First-principles data

AlSb (F-43m) at 6.25% Zn occupancy of the Al site (1.1×10²¹ Zn atoms per cm³), periodic array of neutral dopants, at the undoped r2SCAN+rVV10 lattice, no spin-orbit coupling by LAK on r2SCAN geometries (remark: the same calculation in HSE06 missed its lab check) → calculated carrier-induced bandgap shift at matched hole density (undoped host, uniform neutralising background) 0.028 eV, hole effective mass from the plasma frequency (undoped host in jellium, same p) 0.449 m_e, unscreened free-carrier plasma energy of the dopant-free host under p-type jellium doping to the same carrier concentration 1.81 eV
wurtzite CdS (P63mc) with Al on 1.39% of the Cd sites (2.8×10²⁰ cm⁻³), periodic array of neutral dopants, at the undoped r2SCAN+rVV10 lattice, no spin-orbit coupling by LAK on r2SCAN geometries (remark: the same calculation in HSE06 missed its lab check) → calculated band gap change of the undoped host at the same electron concentration in a jellium background 0.000 eV, increase in the absorption threshold energy on adding the same number of electrons to the undoped host in jellium 0.715 eV, optical effective mass for the same electron doping modelled by a uniform neutralising background instead of dopants 0.317 m_e, unscreened ħω_p (undoped host, same electron count, jellium background) 1.10 eV
InSb (F-43m) with C on 6.25% of the Sb sites (9.0×10²⁰ cm⁻³), periodic array of neutral dopants, at the undoped r2SCAN+rVV10 lattice, no spin-orbit coupling by r²SCAN (remark: the same calculation in HSE06 missed its lab check) → calculated carrier-induced bandgap shift at matched hole density (undoped host, uniform neutralising background) 0.008 eV, optical band gap widening (undoped host, same hole concentration, jellium background) 0.621 eV, hole effective mass from the plasma frequency (undoped host in jellium, same p) 0.404 m_e, unscreened free-carrier plasma energy of the dopant-free host under p-type jellium doping to the same carrier concentration 1.75 eV
α-phase Ga2O3 (space group R-3c) with 6.25% of the Ga atoms replaced by Ge (2.6×10²¹ cm⁻³), periodic array of neutral dopants, at the undoped r2SCAN lattice, no spin-orbit coupling by TASK on r2SCAN geometries (remark: the same calculation in HSE06 missed its lab check) → calculated band gap change of the undoped host at the same electron concentration in a jellium background -0.072 eV, optical effective mass for the same electron doping modelled by a uniform neutralising background instead of dopants 0.537 m_e, unscreened ħω_p (undoped host, same electron count, jellium background) 2.58 eV